Calculations on Pb substituting for In (site 1 of 3) in La2RhIn8 (Cmmm) (1 in 24) with r2SCAN+SOC yield a density of states within about 0.4 eV of the Fermi level of 0.383 states/eV per atom. With WC, we obtain for SnTiZr (P-62m) a density of states within about 0.4 eV of the Fermi level of 0.810 states/eV per atom. With HSE, we obtain for silicon replacing aluminum (12-fold site) in Al4Co (I4/mmm) (on 1 of 36 sublattice sites) a density of states within about 0.4 eV of the Fermi level of 0.335 states/eV per atom. Calculations on cadmium replacing silicon in 1T-silicon ditelluride (on 1 of 9 sublattice sites) with rVV10 (remark: doubtful) yield a density of states within about 0.4 eV of the Fermi level of 0.529 states/eV per atom. Calculations on aluminum replacing gallium (site 1 of 2) in AgGa2Se4 (I-4) (on 1 of 10 sublattice sites) with r²SCAN (remark: doubtful: it relaxed to a cell whose proportions differ from the given one's by over 8%) yield a density of states within about 0.4 eV of the Fermi level of 0.593 states/eV per atom. With r²SCAN, we obtain for Ca3Ir2Zn3 (Cmcm) a density of states within about 0.4 eV of the Fermi level of 0.368 states/eV per atom. Calculations on Ag2La2O5 (C2/m) with r2SCAN+SOC yield a density of states within about 0.4 eV of the Fermi level of 0.212 states/eV per atom. Calculations on Al2Cu5Ni (Fddd) with r2SCAN+SOC yield a density of states within about 0.4 eV of the Fermi level of 0.360 states/eV per atom. With DFT-LDA, we obtain for Nb substituting for Ta in K2TaRuO6 (Fm-3m) (1 in 4) (remark: not the ground state; doubtful) a density of states within about 0.4 eV of the Fermi level of 0.431 states/eV per atom, a spin polarisation near the Fermi level of 11.66 %, a net spin moment of the cell of 5.198 μB and a largest spin moment on one atom of 0.763 μB. Calculations on As6Mo3Nb (Cm) with HSE yield a density of states within about 0.4 eV of the Fermi level of 0.324 states/eV per atom. Calculations on Mo2ReSe8Ta (Pmm2) with HSE06+D3(BJ) (remark: doubtful: the cells may be in different spin or electronic states, so their differences needn't come from the stated change) yield a density of states within about 0.4 eV of the Fermi level of 0.273 states/eV per atom. Calculations on V3Ag2 (Fmmm) with r²SCAN yield a density of states within about 0.4 eV of the Fermi level of 0.788 states/eV per atom. With HSE, we obtain for Ge4IrPt3 (Pm) a density of states within about 0.4 eV of the Fermi level of 0.212 states/eV per atom. With DFT-LDA, we obtain for C3Hf4MoN2 (R-3m) a density of states within about 0.4 eV of the Fermi level of 0.258 states/eV per atom. Calculations on nickel replacing titanium in L12 Pd3Ti (on 1 of 8 sublattice sites) with GGA-PBEsol (remark: doubtful) yield a density of states within about 0.4 eV of the Fermi level of 0.560 states/eV per atom. With GGA-PBEsol, we obtain for Nb3V3CoRh (R3) a density of states within about 0.4 eV of the Fermi level of 1.061 states/eV per atom, an energy of mixing from Nb6CoRh and V6CoRh in the Pm-3 structure of 40.35 meV/atom, a shear modulus (Hill average) of 94.39 GPa, a Young's modulus (Hill average) of 247.5 GPa, a highest zone-centre vibration of the computed cell of 336.9 cm⁻¹ and a Poisson's ratio (Hill average) of 0.311.